DFT results

compound  system  method  remark  relative energy E_rel (zero at the mean of the two neighboring charge states, positive for a never-stable form) [eV]
reduced-density amorphous InGaZnO₄ (ρ = 4.75 g cm⁻³)  O vacancy (charge +1; the missing O was bonded to 2 In and 1 Ga; nearest metals Ga at 1.8 Å, In at 2.1 Å, Zn at 3.3 Å, In at 3.5 Å and In at 3.7 Å)  HSE06  not checked against measurements; a learned potential made the glass  0.81